DFT results

the aqueous cleavage of the Si-Br bond of Si(SiH3)3-Br (a cluster model of silicon after a halogen's etch) by OH⁻, 1 further explicit water, etchant at 1 mol/L, direct path with no adduct; ωB97M-V/C-PCM//B3LYP-D4 (remark: this method missed its lab check; no saddle was found, so a constrained structure stands in for it; in ωB97M-V/SMD it lies below a neighboring minimum, so is no barrier from that side; with so few waters the separated reactants lie too high, so the etchant seems too reactive); relative free energy of the TS (Si-O formation, Si-Br cleavage and H transfer, separated reactants = 0, 25 °C): 27.8 kJ/mol
the aqueous cleavage of the Ga-O bond of Ga(OH)2(H2O)-OZn(OH)(H2O)2 (a cluster model of an oxide of In, Ga, Zn or Sn, such as IGZO or ITO) by OH⁻, 3 further explicit waters, etchant at 1 mol/L, hydrolysis; ωB97M-V/SMD//B3LYP-D4 (remark: this method missed its lab check; includes the metal's uptake of water; the metal may hold too few waters; forms with a further bridge, which can be much lower, were left out); ΔG‡ (Ga–O cleavage, 25 °C, vs. separated reactants): -3.4 kJ/mol